First-principles data

crystal; case; theory; remark; result
amorphous In-Zn oxide (In:Zn = 1:1); "In atom (bonded to 4 O; to 6 O without the defect; 1.88 Å from the defect) at an O vacancy with one H 2.2 Å away (charge -1; as H on metal; the missing O was bonded to 2 In and 1 Zn; the metals nearest to the vacant site are Zn at 1.7 Å, In at 1.7 Å, In at 1.9 Å, Zn at 3.1 Å and Zn at 3.5 Å)"; r2SCAN meta-GGA; "such values missed their lab check, which had only other elements; a learned potential made the glass; it may ionize in a larger cell; metals trap two of the electrons, and in HSE06 such forms are almost never as stable as charge +1"; "QCC C_Q for In-115 239 MHz; asymmetry parameter of the nuclear quadrupole interaction 0.43"
amorphous In-Ga-Zn oxide (In:Ga:Zn = 1:2:1); "In atom (bonded to 5 O; 2.81 Å from the defect) at interstitial H (charge +1; as a hydroxyl; nearest metals Ga at 2.4 Å, Ga at 2.4 Å, Zn at 2.6 Å, Zn at 2.7 Å and In at 2.8 Å)"; r2SCAN meta-GGA; "such values missed their lab check, which had only other elements; a learned potential made the glass"; "QCC C_Q for In-115 -123 MHz; asymmetry parameter of the nuclear quadrupole interaction 0.39"
amorphous In-Zn mixed oxide with a molar In-to-Zn ratio of 5:1; In atom (bonded to 5 O at 2.05 to 2.23 Å), defect-free, quenched sample 5; HSE06 on r²SCAN geometries; "such values missed their lab check, which had only other elements; a learned potential made the glass; the sign means little, as η is near 1"; QCC C_Q for In-115 272 MHz
non-crystalline In2O3; In atom (bonded to 6 O at 2.13 to 2.23 Å) (the higher in coupling of 2 such), defect-free, quenched sample 6; r2SCAN meta-GGA; "such values missed their lab check, which had only other elements; a learned potential made the glass"; "QCC C_Q for In-115 152 MHz; asymmetry parameter of the nuclear quadrupole interaction 0.79"
amorphous In-Ga-Zn-O (In:Ga:Zn = 3:2:1); "In atom (bonded to 5 O and 1 H; to 6 O without the defect; 2.02 Å from the defect) at an O vacancy holding one H (charge +1; as H on metal; the missing O was bonded to 1 In, 1 Ga and 1 Zn; nearest metals Ga at 1.7 Å, In at 2.0 Å, Zn at 3.2 Å, Ga at 3.2 Å and In at 3.7 Å)"; LAK on r²SCAN geometries; "such values missed their lab check, which had only other elements; a learned potential made the glass; includes a lasting rearrangement of the glass"; QCC C_Q for In-115 218 MHz
amorphous In-Ga-Zn-O (In:Ga:Zn = 4:1:1); "In atom (with a share of the trapped electrons; neighbours O at 2.13, 2.18, 2.19, 2.28 and 2.36 Å; nearest metal In at 2.92 Å; 2.16 Å from the defect) at an O vacancy (charge 0; the missing O was bonded to 4 In; nearest metals In at 1.9 Å, In at 2.2 Å, In at 2.3 Å, In at 2.7 Å and In at 3.9 Å)"; LAK on r²SCAN geometries; "such values missed their lab check, which had only other elements; a learned potential made the glass"; "QCC C_Q for In-115 206 MHz; asymmetry parameter of the nuclear quadrupole interaction 0.49"
amorphous In-Ga-Zn oxide (In:Ga:Zn = 5:1:6); "In atom (neighbours O at 2.00, 2.04, 2.06 and 2.18 Å; nearest metal In at 3.30 Å; 2.56 Å from the defect) at interstitial H (charge +1; as a hydroxyl; nearest metals Zn at 2.4 Å, Zn at 2.4 Å, In at 2.6 Å, Ga at 2.7 Å and In at 2.9 Å)"; HSE06 on r²SCAN geometries; "such values missed their lab check, which had only other elements; a learned potential made the glass"; "QCC C_Q for In-115 362 MHz; asymmetry parameter of the nuclear quadrupole interaction 0.68"
amorphous In-Ga-Zn-O (In:Ga:Zn = 3:1:2); "In atom (bonded to 6 O; 3.79 Å from the defect) at interstitial H (charge -1; as H on metal; nearest metals Zn at 1.7 Å, In at 1.8 Å, In at 2.8 Å, In at 2.8 Å and Ga at 3.4 Å)"; r2SCAN meta-GGA; "such values missed their lab check, which had only other elements; a learned potential made the glass; usually not the lowest form at this charge"; "QCC C_Q for In-115 211 MHz; asymmetry parameter of the nuclear quadrupole interaction 0.33"
amorphous In-Ga oxide (In:Ga = 2:1); "In atom (bonded to 6 O; 3.63 Å from the defect) at an O vacancy (charge +2; the missing O was bonded to 2 In and 1 Ga; nearest metals Ga at 1.9 Å, In at 2.5 Å, In at 2.8 Å, In at 3.2 Å and In at 3.6 Å)"; r2SCAN meta-GGA; "such values missed their lab check, which had only other elements; a learned potential made the glass; includes a lasting rearrangement of the glass"; "QCC C_Q for In-115 188 MHz; asymmetry parameter of the nuclear quadrupole interaction 0.57"
amorphous In-Ga-Zn oxide (In:Ga:Zn = 5:1:3); "In atom (bonded to 5 O and 1 H; to 6 O without the defect; 1.84 Å from the defect) at an O vacancy holding one H (charge -1; as H on metal; the missing O was bonded to 4 In; nearest metals In at 1.7 Å, In at 1.8 Å, In at 2.2 Å, In at 2.4 Å and Zn at 3.2 Å)"; HSE06 on r²SCAN geometries; "such values missed their lab check, which had only other elements; a learned potential made the glass; it may ionize in a larger cell; metals trap two of the electrons, and in HSE06 such forms are almost never as stable as charge +1"; QCC C_Q for In-115 237 MHz
amorphous In-Zn mixed oxide with a molar In-to-Zn ratio of 2:1; "In atom (bonded to 5 O and 1 H; to 5 O without the defect; 2.04 Å from the defect) at an O vacancy holding one H (charge +1; as H on metal; the missing O was bonded to 3 In and 1 Zn; nearest metals Zn at 2.0 Å, In at 2.1 Å, In at 2.2 Å, In at 2.8 Å and In at 3.5 Å)"; LAK on r²SCAN geometries; "such values missed their lab check, which had only other elements; a learned potential made the glass"; QCC C_Q for In-115 155 MHz
amorphous In-Ga mixed oxide with a molar In-to-Ga ratio of 3:1; "In atom (bonded to 6 O; 3.74 Å from the defect) at interstitial H (charge +1; as a hydroxyl; nearest metals Ga at 2.4 Å, In at 2.6 Å, In at 2.7 Å, In at 3.4 Å and In at 3.6 Å)"; HSE06 on r²SCAN geometries; "such values missed their lab check, which had only other elements; a learned potential made the glass"; QCC C_Q for In-115 -234 MHz